Calculated properties

Formula & Case & Method & Binding energy of the two layers [J/m²] \\
\hline
YCl & sheet, two layers, parallel, Cl over Cl & PBE+D3(BJ) & 0.167 \\